DFT results

Task: estimate the TASK on r2SCAN geometries result for InP (F-43m) with Zr on 3.12% of the In sites (6.1×10²⁰ cm⁻³) (periodic array of neutral dopants, at the undoped r2SCAN+rVV10 lattice, site symmetry -42m, no spin-orbit coupling) (remark: not checked against measurements; another form is close in energy, and other methods may prefer it).
Answer: theoretical centroid of the majority-spin Zr d-derived in-gap level, measured from the valence band maximum 1.52 eV, theoretical minimum energy of the spin-majority Zr d level in the band gap, measured from the valence band maximum 1.46 eV, theoretical upper edge of the majority-spin zirconium d level in the band gap above the valence-band maximum 1.57 eV, occupation of the Zr d level in the gap, majority spin 100 % and zirconium share of the majority-spin Zr d band in the band gap 66 %